Calculated properties

Within rev-vdW-DF2, CH2CCHCHCHCHCC adsorbed at the (011) face of PtSi with Si termination (axis convention b < a < c) is found to have a d(C_ads–Si_surf), shortest of 1.79 angstrom and a max. C-C bond length (adsorbate) of 1.53 angstrom.
Within rev-vdW-DF2, CH3NC(CH2)NCH2 adsorbed on the Si-terminated NiSi2(111) surface is found to have a d(C_ads–Si_surf), shortest of 1.95 angstrom, a d(N_ads–Si_surf), shortest of 1.77 angstrom, a longest C-N bond length in the adsorbate of 1.45 angstrom and a C–C bond distance in the adsorbate of 1.51 angstrom.
the CH2CH–MoSi2(110) adsorption system (tetragonal substrate, molybdenum/silicon surface termination) was studied in rev-vdW-DF2, where its d(C_ads–Si_surf), shortest equals 1.89 angstrom, its d(C_ads–Mo_surf), shortest equals 2.31 angstrom, its intra-adsorbate C–H bond length equals 1.10 angstrom and its C–C bond distance in the adsorbate equals 1.42 angstrom.
CH3NCH adsorbed on Si-terminated ZrSi2(021) (axes c < a < b) was studied in rev-vdW-DF2, where its d(C_ads–Si_surf), shortest equals 1.89 angstrom, its d(N_ads–Zr_surf), shortest equals 2.31 angstrom, its longest C-H bond length in the adsorbate equals 1.11 angstrom and its longest C-N bond length in the adsorbate equals 1.46 angstrom.
CF3 adsorbed on bare CoSi2(111), ending in a Si-Co-Si trilayer (coverage 0.91 per nm², intact) was studied in rev-vdW-DF2 (remark: at best metastable, as a reacted form is lower in r2SCAN+rVV10), where its length of the shortest adsorbate-to-surface C-Si bond equals 1.98 angstrom.
Within rev-vdW-DF2, CH3C(CH2)OH on Si-terminated MnP-type RhSi(011), axes b < a < c is found to have a d(C_ads–Si_surf), shortest of 2.08 angstrom, a max. C-C bond length (adsorbate) of 1.48 angstrom and an intra-adsorbate C–O bond length of 1.31 angstrom.
Within rev-vdW-DF2, cyclo[CH2CH2CH2CH2CH2CH] adsorbed on WSi2(112), tetragonal polymorph, Si-terminated is found to have a d(C_ads–Si_surf), shortest of 1.93 angstrom and a max. C-C bond length (adsorbate) of 1.54 angstrom.
Within rev-vdW-DF2, CH3NCH2 adsorbed on Si-terminated C54-TiSi2(111) is found to have a d(C_ads–Si_surf), shortest of 2.07 angstrom, a d(C_ads–Ti_surf), shortest of 2.49 angstrom, a d(N_ads–Si_surf), shortest of 1.81 angstrom, a d(N_ads–Ti_surf), shortest of 2.19 angstrom, a longest C-H bond length in the adsorbate of 1.11 angstrom and an intra-adsorbate C–N bond length of 1.47 angstrom.